Simulation summary

According to WC, a nitrogen substitutional on oxygen (site 1 of 4) in monoclinic MgNiP₂O₇ [C2] (1 of 21 replaced) has a total spin moment per cell of 7 μ_B and a largest single-site spin moment (m_max) of 1.680 μ_B.